Computed values

According to revTPSS, SnIn4Te7 (P-3m1) (on the lattice of SnSb4Te7) has a density of states within about 0.4 eV of the Fermi energy of 0.356 states/eV per atom. At the PET-OMat-S (machine-learned potential) level, NbZrHfSe6 (P3m1) (remark: doubtful: it relaxed to a cell whose proportions differ from the given one's by over 8%) shows a minimum optical phonon frequency ω_min at the Γ point (imaginary modes negative) of 44.28 cm-1. At the r²SCAN level, ordered TiI2.5Br0.5 (Cm) (remark: doubtful) shows a hole effective mass (harmonic mean over directions) of 4.295 m_0. According to vdW-DF-cx, LaNiO2 (P4/mmm) (at 5 GPa) has a net magnetic moment μ of 0.00 Bohr magnetons per atom.